DFT results

At the DFT (r2SCAN) level, tetragonal VCrNi₂ (space group I4̄m2) shows an E_f of -0.03 eV per atom. At the r2SCAN+rVV10 level, tetragonal Au₂MoO₄(CO₂) (space group I4̄2m) shows an E_f of -1.11 eV per atom. According to r2SCAN+rVV10, Cu2O(SeO3) (space group P213) has an E_f of -0.81 eV per atom. At the DFT (r2SCAN) level, cubic Mn₃Pd₄Sn (space group Im3̄m) shows an E_f of -0.49 eV per atom.